Within PBEsol, the (001) surface of Ag$_6$Au$_5$Zn in No. 71 (18.1 Å slab) (remark: doubtful) is found to have a density of states within about 0.2 eV of the Fermi level of 0.303 states/eV per atom.

Within vdW-DF3-opt1, the (010) surface of GeNb$_5$ in No. 65 (20.3 Å slab) is found to have a density of states within about 0.2 eV of the Fermi level of 1.028 states/eV per atom.

The (001) surface of GeMnSc in No. 139 (6.7 Å slab) was studied in PBEsol, where its density of states within about 0.2 eV of the Fermi level equals 0.789 states/eV per atom, its spin polarisation near the Fermi level equals -45.52 % and its largest spin moment on one atom equals 1.780 μB.

GeNiZr in No. 186 was studied in PBEsol, where its density of states within about 0.2 eV of the Fermi level equals 0.268 states/eV per atom.

Ti3CoZn2 in P4/mmm was studied in PBEsol, where its density of states within about 0.2 eV of the Fermi level equals 0.766 states/eV per atom, its shear modulus (Hill average) equals 35.71 GPa, its Young's modulus (Hill average) equals 98.98 GPa, its elastic constant C11 equals 188.4 GPa, its elastic constant C12 equals 124.1 GPa and its elastic constant C13 equals 129.3 GPa.

BaCuIrNi in No. 160 was studied in optB86b-vdW, where its density of states within about 0.2 eV of the Fermi level equals 0.676 states/eV per atom and its mean Fermi velocity equals 2.495 10⁵ m/s.

Within HSE06, the (110) surface of Ag$_4$Au in No. 139 (4.1 Å slab) is found to have a density of states within about 0.2 eV of the Fermi level of 0.310 states/eV per atom.

The (11$\bar{2}$0) surface of BiC$_2$GeHf$_4$ in No. 187 (5.0 Å slab) was studied in PBEsol, where its density of states within about 0.2 eV of the Fermi level equals 0.667 states/eV per atom.

The (001) surface of TiW2 in I4/mmm (9.5 Å film) was studied in rev-vdW-DF2, where its density of states within about 0.2 eV of the Fermi level equals 1.613 states/eV per atom.

The (100) surface of Sr2Cu2Zn in Immm (6.3 Å film) was studied in HISS, where its density of states within about 0.2 eV of the Fermi level equals 0.519 states/eV per atom.

The (311) surface of cubic AlPt$_3$ (7.0 Å slab) was studied in HSE06, where its density of states within about 0.2 eV of the Fermi level equals 0.435 states/eV per atom.

The (110) surface of GePt$_5$ in No. 12 (8.9 Å slab) was studied in r2SCAN, where its density of states within about 0.2 eV of the Fermi level equals 0.865 states/eV per atom.

The (110) surface of PdNiIn2 in Fm-3m (6.8 Å film) was studied in HSE06, where its density of states within about 0.2 eV of the Fermi level equals 0.445 states/eV per atom.

The (11$\bar{2}$0) surface of AsCNbZr in No. 164 (8.4 Å slab) was studied in BEEF-vdW, where its density of states within about 0.2 eV of the Fermi level equals 0.362 states/eV per atom.

MoN$_4$TaW$_2$ in No. 187 was studied in HSE06, where its density of states within about 0.2 eV of the Fermi level equals 0.289 states/eV per atom.

The (100) surface of rutile O$_2$Ru (8.9 Å slab) was studied in LDA, where its density of states within about 0.2 eV of the Fermi level equals 0.586 states/eV per atom.

The (10$\bar{1}$1) surface of Ni$_3$Rh$_2$ in No. 166 (6.7 Å slab) was studied in PBEsol, where its density of states within about 0.2 eV of the Fermi level equals 1.850 states/eV per atom, its spin polarisation near the Fermi level equals -31.25 % and its largest spin moment on one atom equals 0.786 μB.

The (010) surface of Ag2CuAl4 in Imm2 (9.6 Å film) was studied in HSE06 (remark: doubtful: the cell's symmetry or starting geometry may have kept it from a lower structure), where its density of states within about 0.2 eV of the Fermi level equals 0.293 states/eV per atom.

Within vdW-DF2, the (001) surface of IrPd$_8$ in No. 139 (5.8 Å slab) is found to have a density of states within about 0.2 eV of the Fermi level of 2.100 states/eV per atom.

The (100) surface of CuRhSe$_4$ in No. 10 (19.2 Å slab) was studied in r2SCAN+SOC, where its density of states within about 0.2 eV of the Fermi level equals 0.441 states/eV per atom.

Within LDA, the (010) surface of PtPd5GeSi2 in Amm2 (16.7 Å film) is found to have a density of states within about 0.2 eV of the Fermi level of 0.222 states/eV per atom.

The (100) surface of AlCuPt$_2$ in No. 139 (9.9 Å slab) was studied in r2SCAN, where its density of states within about 0.2 eV of the Fermi level equals 0.334 states/eV per atom.

An ultrathin sheet of Co$_2$Se$_3$Ti in No. 11 (1-layer-thick film) was studied in GAM (remark: doubtful), where its density of states within about 0.2 eV of the Fermi level equals 0.722 states/eV per atom.

The (100) surface of AlNi$_3$ in No. 59 (8.1 Å slab) was studied in WC, where its density of states within about 0.2 eV of the Fermi level equals 1.362 states/eV per atom.

Within N12-SX, BaGaPdSr in No. 160 is found to have a density of states within about 0.2 eV of the Fermi level of 0.782 states/eV per atom and a mean Fermi velocity of 4.473 10⁵ m/s.

The (100) surface of In$_2$Ir$_2$Sr in No. 139 (4.5 Å slab) was studied in LDA (remark: doubtful), where its density of states within about 0.2 eV of the Fermi level equals 0.631 states/eV per atom.

Within HSE06, a (0001) film of Ti2VMo2 (about 14 Å thick (on the ordered crystal's own axes)) is found to have a density of states within about 0.2 eV of the Fermi level of 0.825 states/eV per atom.

V4CrMn in P4/mmm was studied in LDA, where its density of states within about 0.2 eV of the Fermi level equals 0.845 states/eV per atom.

Within r2SCAN+rVV10, the (11$\bar{2}$0) surface of MgTi$_5$ in No. 187 (5.8 Å slab) is found to have a density of states within about 0.2 eV of the Fermi level of 1.111 states/eV per atom.

A (010) slab of CrIrNi (~8 Å thick, indexed on the ordered crystal's axes, outermost Cr replaced by W) was studied in LDA, where its density of states within about 0.2 eV of the Fermi level equals 0.745 states/eV per atom.

Within rev-vdW-DF2, the (10$\bar{1}$1) surface of Cu$_2$Ni$_2$Ru in No. 166 (4.4 Å slab) is found to have a density of states within about 0.2 eV of the Fermi level of 1.372 states/eV per atom.

Within r2SCAN, the (110) surface of W in No. 223 (8.0 Å slab) is found to have a density of states within about 0.2 eV of the Fermi level of 0.996 states/eV per atom.